Calculated properties

r²SCAN+rVV10 run on BBaH₅S in Cm finished: rigidity modulus = 7.3 GPa, Young's modulus = 19.6 GPa
GGA-PBEsol run on HoZn₃ in Pnma finished: direction-averaged CLTE (PBEsol, full QHA, T = 300 K) = 17.3 ppm/°C, fraction of the positive contribution to thermal expansion canceled by modes with negative Grüneisen parameters at 300 K (PBEsol) = 0.0 %